* Sc2Au3In [P-3m1], In_Sc⁰ defect (next to 8 Au, 3 In and 3 Sc), 36-atom supercell: r2SCAN average nearest-neighbor outward relaxation at the defect site 0.052 angstrom, maximum change in position of a host atom 0.635 angstrom
* Sr8BiSb5 [I-4], Bi_Sb⁰ defect (site 1 of 2), 28-atom supercell: r2SCAN average nearest-neighbor outward relaxation at the defect site 0.037 angstrom, maximum change in position of a host atom 0.044 angstrom
* Li2TlMnBr6 [P-1], Va_Br⁰ defect (site 2 of 3), 30-atom supercell: r2SCAN average nearest-neighbor outward relaxation at the defect site 0.286 angstrom, maximum change in position of a host atom 0.394 angstrom
* Ti4NbN4 [I4/m], Va_Nb⁰ defect, 36-atom supercell: r2SCAN average nearest-neighbor outward relaxation at the defect site 0.026 angstrom, maximum change in position of a host atom 0.085 angstrom
* YInAl6N8 [Pm], Va_Al⁰ defect (site 2 of 6), 32-atom supercell: r2SCAN average nearest-neighbor outward relaxation at the defect site 0.262 angstrom, maximum change in position of a host atom 0.304 angstrom
* NbFeRh6 [P4/mmm], Fe_Nb⁰ defect, 32-atom supercell: r2SCAN average nearest-neighbor outward relaxation at the defect site -0.020 angstrom, maximum change in position of a host atom 0.022 angstrom
* TaNb2MoCo12 [I4mm], neutral Co vacancy (site 2 of 4), 32-atom cell: r2SCAN average nearest-neighbor outward relaxation at the defect site -0.010 angstrom, maximum change in position of a host atom 0.090 angstrom
* CsRb2Ag3Bi2 [R-3m], neutral Rb vacancy, 32-atom cell: r2SCAN average nearest-neighbor outward relaxation at the defect site -0.061 angstrom, maximum change in position of a host atom 0.780 angstrom
* TaCuAl6 [P4/mmm], neutral Al vacancy (next to 8 Al and 4 Cu), 32-atom cell: r2SCAN average nearest-neighbor outward relaxation at the defect site -0.023 angstrom, maximum change in position of a host atom 0.083 angstrom
* CsLaTe2 [P6_3/mmc], Va_Cs⁰ defect, 32-atom supercell: r2SCAN average nearest-neighbor outward relaxation at the defect site 0.035 angstrom, maximum change in position of a host atom 0.040 angstrom
* In5AlAs6 [P-1], As_Al⁰ defect, 48-atom supercell: r2SCAN average nearest-neighbor outward relaxation at the defect site 0.049 angstrom, maximum change in position of a host atom 0.068 angstrom
* Ir5In2Sn5 [I4mm], In_Ir⁰ defect (9-fold site), 36-atom supercell: r2SCAN average nearest-neighbor outward relaxation at the defect site 0.115 angstrom, maximum change in position of a host atom 0.317 angstrom